Calculated properties

At the r2SCAN level, a Na dopant on a Sr site (Na(Sr)) in SrCa7 [Fm-3m, cubic] (1 of 4 replaced) shows an a-axis lattice constant of 11.23 Å, a mean dopant–neighbour distance over the 12 closest atoms of 3.918 Å and a volume change per atom of -1.316 %.

At the r2SCAN level, Zn3Al2Sn3N8 [Pm, monoclinic] shows an a-axis lattice constant of 5.767 Å, a b of 3.336 Å and a c-axis lattice parameter of 10.76 Å.

According to r2SCAN+D3(BJ), a Br dopant on a S site (Br(S)) in Pt2SSeTe2 [P-3m1, trigonal] (1 of 6 replaced) has an a-axis lattice constant of 3.872 Å, a c-axis lattice parameter of 20.45 Å, a mean dopant–neighbour distance over the 3 closest atoms of 2.788 Å and a volume change per atom of 2.369 %.

At the r2SCAN level, SrNi4In2 [I4/mcm, tetragonal] shows an a-axis lattice constant of 7.889 Å, a c-axis lattice parameter of 7.815 Å, a mass per unit volume of 7.538 g/cm³, a mean nearest-neighbour distance of 2.577 Å and a minimum distance between any two atoms of 2.401 Å.

According to r2SCAN+D3(BJ), antimony phosphide (SbP) [P-1, triclinic] has an a-axis lattice constant of 3.192 Å, a b of 5.597 Å and a c-axis lattice parameter of 6.108 Å.

At the r2SCAN+D3(BJ) level, Hf substituting for Zr in 1T-ZrTe2 [P-3m1] (1 in 9) shows an a-axis lattice constant of 3.983 Å, a c-axis lattice parameter of 6.719 Å, a mean dopant–neighbour distance over the 6 closest atoms of 2.878 Å and a volume change per atom of -0.037 %.

At the PBEsol level, a Mn dopant on a Co site (Mn(Co)) in Co3CuS8 [R-3, rhombohedral] (1 of 6 replaced) shows an a-axis lattice constant of 7.720 Å, a c-axis lattice parameter of 9.445 Å, a mean dopant–neighbour distance over the 6 closest atoms of 2.231 Å and a volume change per atom of -0.373 %.

According to r2SCAN, ScRuNiZn [F-43m, cubic] has an a-axis lattice constant of 6.089 Å, a mass per unit volume of 7.948 g/cm³, a mean nearest-neighbour distance of 2.637 Å and a minimum distance between any two atoms of 2.637 Å.

According to HSE06, a Na dopant on a Li site (Na(Li)) in rubidium lithium molybdate (RbLiMoO4) [Cc, monoclinic] (1 of 4 replaced) has an a-axis lattice constant of 9.947 Å, a b of 5.775 Å, a c-axis lattice parameter of 10.19 Å, a mean dopant–neighbour distance over the 4 closest atoms of 2.210 Å and a volume change per atom of 3.130 %.

According to r2SCAN, SiGe2N4 [P21/m, monoclinic] has an a-axis lattice constant of 7.876 Å, a b of 3.020 Å and a c-axis lattice parameter of 7.900 Å.

According to HSE06, a S dopant on an O site (S(O)) (site 4 of 5) in rubidium lanthanum tungstate (RbLaW2O8) [C2/m, monoclinic] (1 of 16 replaced) has an a-axis lattice constant of 10.46 Å, a b of 11.26 Å, a c-axis lattice parameter of 7.726 Å, a mean dopant–nearest-neighbour distance of 2.186 Å and a volume change per atom of 3.755 %.

At the r2SCAN level, HgZnO2 [I-42d, tetragonal] shows an a-axis lattice constant of 5.012 Å, a c-axis lattice parameter of 9.235 Å, a mass per unit volume of 8.532 g/cm³, a mean nearest-neighbour distance of 2.046 Å and a minimum distance between any two atoms of 1.966 Å.

At the HSE06+D3 level, NbSe2I2 [C2/m, monoclinic] shows an a-axis lattice constant of 7.119 Å, a b of 11.99 Å, a c-axis lattice parameter of 7.612 Å, a mass per unit volume of 5.499 g/cm³, a mean nearest-neighbour distance of 2.613 Å and a ∠(a, c) of the conventional cell of 110.3 degrees.

According to r2SCAN, In5As4Sb [I-4, tetragonal] has an a-axis lattice constant of 9.796 Å, a c-axis lattice parameter of 6.200 Å, a mass per unit volume of 5.556 g/cm³, a mean nearest-neighbour distance of 2.664 Å and a mean As–neighbor distance (4 nearest neighbors) of 2.654 Å.

According to r2SCAN, Ge substituting for Si in ZrPdSi [Pnma] (1 in 8) has an a-axis lattice constant of 6.653 Å, a b of 3.899 Å, a c-axis lattice parameter of 7.634 Å, a mean dopant–neighbour distance over the 9 closest atoms of 2.705 Å and a volume change per atom of 0.551 %.

According to r2SCAN, Ir substituting for Cu in delafossite CuInO2 [R-3m] (1 in 13) has an a-axis lattice constant of 3.305 Å, a c-axis lattice parameter of 17.40 Å, a mean dopant–neighbour distance over the 2 closest atoms of 1.917 Å and a volume change per atom of 0.367 %.